First-principles data

At the harmonic transition-state theory on rev-vdW-DF2 level, the reaction Mo((CH3)3CNH)((CH3)3CN)(NH)* + H* → Mo((CH3)3CN)(NH)* + (CH3)3CNH2* on Mo/N-terminated β-Mo2N(001) (remark: this method missed its lab check on barriers) shows a log10 k_fwd (s⁻¹ per site, unit coverages) at 200 °C of -6.3, a log10 k_fwd (s⁻¹ per site, unit coverages) at 300 °C of -2.9 and a log10 k_fwd (s⁻¹ per site, unit coverages) at 400 °C of -0.5. At the harmonic transition-state theory on RPBE//rev-vdW-DF2 level, the reaction Ru(C6H6)(chd)* + O* → Ru(C6H6)* + cyclo[CH(O)CH2CH2CHCHCH]* on Ru(0001) precovered with 5.0 O per nm² (1.59 nm² cell, chd: 1,3-cyclohexadiene) (remark: only an estimate, as no saddle converged; may be too fast, as any rise to the separated fragments isn't counted) shows a log10 k_fwd (s⁻¹ per site, unit coverages) at 200 °C of -33.6, a log10 k_fwd (s⁻¹ per site, unit coverages) at 300 °C of -25.4 and a log10 k_fwd (s⁻¹ per site, unit coverages) at 400 °C of -19.6. According to harmonic transition-state theory on RPBE//rev-vdW-DF2, the dissociation of adsorbed Hacac into adsorbed acac and H on Rh(111) (Hacac: acetylacetone (enol), acac: acetylacetonate) (remark: the reactant is unbound in this method, so this means little) has a log10 of the forward rate constant in s⁻¹ at 200 °C of 5.8, a log10 of the forward rate constant in s⁻¹ at 300 °C of 7.1 and a log10 of the forward rate constant in s⁻¹ at 400 °C of 8.0. According to harmonic transition-state theory on RPBE//rev-vdW-DF2, the dissociation of adsorbed CH2NCH into adsorbed CHNCH and H on Ir(111) has a log10 of the forward rate constant in s⁻¹ at 200 °C of 5.4, a log10 of the forward rate constant in s⁻¹ at 300 °C of 6.7, a log10 of the forward rate constant in s⁻¹ at 400 °C of 7.7 and a log10 k_b (s⁻¹ per site, unit coverages) at 300 °C of 8.3. According to harmonic transition-state theory on rev-vdW-DF2, the reaction CH3CH(CH3)N* → CH3C(CH3)N* + H* on Si-terminated NiSi2(111) (remark: this method missed its lab check on barriers) has a log10 of the forward rate constant in s⁻¹ at 200 °C of 9.3, a log10 of the forward rate constant in s⁻¹ at 300 °C of 10.1, a log10 of the forward rate constant in s⁻¹ at 400 °C of 10.6 and a log10 k_b (s⁻¹ per site, unit coverages) at 300 °C of 4.9. At the harmonic transition-state theory on RPBE//rev-vdW-DF2 level, the reaction TiCl* + H* → Ti* + HCl* on N/Ti-terminated TiN(100) (remark: the saddle is only one stage's, and another may be higher; freeing the products takes more than this barrier; DFT didn't follow the whole path; a reactant or product has no intact minimum) shows a log10 k_fwd (s⁻¹ per site, unit coverages) at 200 °C of -7.6, a log10 k_fwd (s⁻¹ per site, unit coverages) at 300 °C of -3.8 and a log10 k_fwd (s⁻¹ per site, unit coverages) at 400 °C of -1.1. At the harmonic transition-state theory on optB88-vdW//rev-vdW-DF2 level, the reaction SiH3OCH(CH2N(CH3)2)(CH3)* → SiH2OCH(CH2N(CH3)2)(CH3)* + H* on Ni-terminated δ-Ni2Si(100) (axes b < a < c) (remark: the same calculation in rev-vdW-DF2 missed its lab check on barriers; it probably has a faster way to split) shows a log10 of the forward rate constant in s⁻¹ at 200 °C of 13.0, a log10 of the forward rate constant in s⁻¹ at 300 °C of 13.0, a log10 of the forward rate constant in s⁻¹ at 400 °C of 13.1, a log10 k_b (s⁻¹ per site, unit coverages) at 300 °C of 12.6 and a log10 of the reactive uptake coefficient per gas-surface collision at T = 300 °C of 0.0. At the harmonic transition-state theory on r²SCAN+rVV10//rev-vdW-DF2 level, the reaction CH3CH(CH2)CH3* → CH3C(CH2)CH3* + H* on Al-terminated Al3Ti(110) (remark: the same calculation in rev-vdW-DF2 missed its lab check on barriers) shows a log10 of the forward rate constant in s⁻¹ at 200 °C of 3.3, a log10 of the forward rate constant in s⁻¹ at 300 °C of 5.0, a log10 of the forward rate constant in s⁻¹ at 400 °C of 6.3 and a log10 k_b (s⁻¹ per site, unit coverages) at 300 °C of 6.2. At the harmonic transition-state theory on RPBE//rev-vdW-DF2 level, the elementary step CH2CH* + * → CH2* + CH* on W(110) shows a log10 of the forward rate constant in s⁻¹ at 200 °C of 4.6, a log10 of the forward rate constant in s⁻¹ at 300 °C of 6.1, a log10 of the forward rate constant in s⁻¹ at 400 °C of 7.2 and a log10 k_b (s⁻¹ per site, unit coverages) at 300 °C of -0.6. At the harmonic transition-state theory on RPBE//rev-vdW-DF2 level, the reaction Al(acac)(CH3)* → Al(CH3)* + acac* on Mo(110) (acac: acetylacetonate) (remark: DFT didn't follow the whole path) shows a log10 of the forward rate constant in s⁻¹ at 200 °C of 7.0, a log10 of the forward rate constant in s⁻¹ at 300 °C of 8.1, a log10 of the forward rate constant in s⁻¹ at 400 °C of 8.9 and a log10 k_b (s⁻¹ per site, unit coverages) at 300 °C of 7.7. At the harmonic transition-state theory on rev-vdW-DF2 level, CH2C(ads) → CHC(ads) + H(ads) on Al-terminated Al3Ta(110) (remark: this method missed its lab check on barriers) shows a log10 of the forward rate constant in s⁻¹ at 200 °C of 1.2, a log10 of the forward rate constant in s⁻¹ at 300 °C of 3.3, a log10 of the forward rate constant in s⁻¹ at 400 °C of 4.8 and a log10 k_b (s⁻¹ per site, unit coverages) at 300 °C of 9.1. According to harmonic transition-state theory on r²SCAN+rVV10//rev-vdW-DF2, the reaction Cu(dmap)2* → Cu(CH3N(CH3)CH2C(CH3)O)(dmap)* + H* on Al-terminated θ-CuAl2(001) (dmap: 1-dimethylamino-2-propoxide) (remark: the same calculation in rev-vdW-DF2 missed its lab check on barriers; the barrier may be too low, as DFT didn't follow the whole path) has a log10 of the forward rate constant in s⁻¹ at 200 °C of 1.0, a log10 of the forward rate constant in s⁻¹ at 300 °C of 3.2, a log10 of the forward rate constant in s⁻¹ at 400 °C of 4.8 and a log10 of the reactive uptake coefficient per gas-surface collision at T = 300 °C of 0.0.